Calculated properties

| crystal | space group | method | result |
|---|---|---|---|
| LiAgCu | P3m1 | r2SCAN+D3(BJ) | density of states within about 0.2 eV of the Fermi level 0.269 states/eV per atom; mean Fermi velocity 10.89 10⁵ m/s; Drude plasma energy (mean over directions) 7.872 eV; Drude plasma energy (in the basal plane) 8.759 eV; Drude plasma energy (along c) 5.699 eV; resistivity times mean free path, ρλ (mean over directions) 8.899 10⁻¹⁶ Ω m² |
| HfTiAuCu | P4mm | PBEsol | volume 16.4 Å³/atom |